DFT results

[HSE] 4H-SiC in P6_3mc, #186, C_i–O_i, 4H polytype, charge +1, spin 1/2, about Cs symmetry, nucleus: C with 1 O at 1.46 Å, 1 C at 1.48 Å and 2 Si at 1.86 Å, 1.48 Å from the atom with the most spin: smallest-magnitude principal value of the ¹³C hyperfine tensor = -12.9 MHz, middle principal component of the carbon-13 HFC tensor (ordered by magnitude) = -23.9 MHz, A(¹³C) principal value (largest in magnitude) = -26.2 MHz, core-polarization contribution to the ¹³C isotropic hyperfine coupling constant = -1.79 MHz